Computed values

At the r2SCAN+rVV10 level, AlNS2Cl4 (space group Pnma) shows an energy offset between the first and second valence bands of 0.00 eV.
At the DFT (r2SCAN) level, Rb2PbTe3O12 (space group R-3m) shows an energy offset between the first and second valence bands of 0.00 eV.